| Formula | System | Functional | Remark | Binding energy offset of the hafnium 4f7/2 photoemission peak from the substrate's own peak [eV] | Hf 4f7/2 BE shift from the substrate line (initial-state part only) [eV] | Hf 4f7/2 core-level shift from the substrate line (final-state part only) [eV] |
|---|---|---|---|---|---|---|
| bare m-HfO<sub>2</sub>(-111) surface | surface Hf atom (bonded to 6 O, and to O of the adsorbate; 0.9 Å below the adsorbate-free surface's top heavy atom; one of 3 alike) beside intact adsorbed Mo(CO)6, adsorbed at an areal density of 0.76/nm² | r2SCAN ΔSCF on r2SCAN+rVV10 geometries | its lab check passed, but had no case like this; less sure for a transition metal in a compound | 0.06 | 0.03 | 0.03 |